DFT results

formula & space group & experiment & functional & static dielectric constant κ \\
\hline
LiCdInO3 & Imm2 & - & r²SCAN & 18.1 \\
K$_{2}$Li$_{2}$Be$_{3}$F$_{10}$ & Fdd2 & - & r2SCAN+rVV10 & 6.1 \\
cubic tin(II) tungstate & - & - & r2SCAN+rVV10 & 15.4 \\
NaNbO3 & R3m & NaNbO3 (Pbcm): static permittivity = 600 (single crystal) & r²SCAN & 57.1 \\
beta-mercury diiodate & - & - & r2SCAN+rVV10 & 13.9 \\
TiSnO$_{4}$ & I4$_{1}$md & - & r²SCAN & 100.5 \\
matlockite (lead chloride fluoride) & P4/nmm & - & r²SCAN & 44.8 \\
thenardite (disodium sulfate) & Fddd & static permittivity = 7.9 (298 K) & r²SCAN & 5.3 \\